DFT results

| Crystal | Symmetry | System | Theory | Remark | Result |
|---|---|---|---|---|---|
| sapphire (aluminum(III) oxide) | - | Ga_{Al}-Y_{Al} associate, charge +1, spin 1/2, about C1 symmetry, nucleus: O with 4 Al at 1.87 to 2.02 Å, 2.43 Å from the atom with the most spin | PBEsol on HSE06 geometries | - | a_iso(¹⁷O) -11.4 MHz; ¹⁷O anisotropic hfi parameter (A∥ − a)/2 -25.5 MHz; oxygen-17 quadrupole coupling constant (QCC) -0.83 MHz; Voronoi spin population of the atom 0.158 electrons |
| baddeleyite-type hafnium(IV) oxide | - | Mg_{Hf}-Li_{i} associate, charge 0, spin 1/2, about C1 symmetry, nucleus: O with 3 Hf at 2.03 to 2.15 Å, 2.83 Å from the atom with the most spin | r2SCAN on HSE06 geometries | this charge is never the stable one; in a test radical the isotropic part was over 25% off the all-electron value | a_iso(¹⁷O) -8.45 MHz; ¹⁷O anisotropic hfi parameter (A∥ − a)/2 -8.57 MHz |
| monoclinic zirconium(IV) oxide | P21/c, no. 14 | point defect Rh_{Zr}, charge +2, spin 3/2, about C1 symmetry, nucleus: O with 3 Zr at 2.06 to 2.14 Å, 5.25 Å from the atom with the most spin | r2SCAN on HSE06 geometries | a lower, rearranged state exists; in a test radical the isotropic part was over 25% off the all-electron value | a_iso(¹⁷O) -3.61 MHz; ¹⁷O anisotropic hfi parameter (A∥ − a)/2 -3.83 MHz |
| hafnium zirconate (HfZrO4) | Pc, no. 7 | La_{Zr}-La_{Zr} associate, polar orthorhombic phase, Hf and Zr in alternate (001) planes, charge -1, spin 1/2, about C1 symmetry, nucleus: O with 1 O at 2.06 Å, 1 Hf at 2.08 Å, 1 Zr at 2.12 Å and 1 La at 2.30 Å, with the most spin | PBEsol on HSE06 geometries | this charge is never the stable one | a_iso(¹⁷O) -39.4 MHz; ¹⁷O anisotropic hfi parameter (A∥ − a)/2 -69.8 MHz; oxygen-17 quadrupole coupling constant (QCC) -6.60 MHz; Voronoi spin population of the atom 0.434 electrons |
| hexagonal germanium(IV) oxide | - | point defect Y_{Ge}, charge +2, spin 3/2, about C1 symmetry, nucleus: O with 1 Ge at 1.71 Å and 1 Y at 1.98 Å, 2.96 Å from the atom with the most spin | DD-PBE0 on HSE06 geometries | a lower, rearranged state exists; a state with opposed spins is lower; the ground state is unsure | a_iso(¹⁷O) -2.21 MHz; ¹⁷O anisotropic hfi parameter (A∥ − a)/2 -1.75 MHz; oxygen-17 quadrupole coupling constant (QCC) -5.06 MHz; Voronoi spin population of the atom 0.031 electrons |